DFT-r2SCAN run on Sc2ZrN3 [I4/mmm] finished: net spin moment = 0.00 μ_B/atom